When tetragonal ordered CaMo0.5W0.5O4 (I-4, tetragonal) is calculated with DFT (PBEsol) (remark: doubtful: it includes the strain energy of another functional's geometry), the energy relative to the composition-weighted average of CaWO4 and CaMoO4 in their I41/a forms is 0.221 meV atom⁻¹.